Simulation summary

Compound & Space group & Theory & Result \\
\hline
Li$_{3}$FeAl$_{2}$O$_{6}$ & C2/m & r²SCAN+U & m*$_{h}$,a 5.0 m_e; hole eff. mass (b direction) 5.0 m_e; out-of-plane hole effective mass (⊥ ab) 48 m_e \\
RbK3In2Cl6 & C2/m & r²SCAN+rVV10 & EFG V$_{zz}$ (Rb) -1.02 ×10²¹ V/m²; EFG asymmetry parameter η at the Rb site 0.54; Rb NQCC (absolute value) 3.30 MHz; maximum rubidium nuclear quadrupole resonance (NQR) frequency 1.73 MHz; EFG V$_{zz}$ (In) -0.59 ×10²¹ V/m²; EFG asymmetry parameter η at the In site 0.12 \\
Ni$_{4}$RhPt$_{7}$ & P$\bar{1}$ & r2SCAN meta-GGA & DOS at E$_{F}$ with SOC 0.94 per eV per atom; E$_{coh}$ with spin-orbit coupling 5.03 eV atom⁻¹ \\
CaCu7O12 & Im-3 & r2SCAN meta-GGA & maximum spin moment within an atomic sphere 0.56 μ_B; min E(other magnetic orders) − min E(altermagnetic orders) -25 meV per magnetic atom \\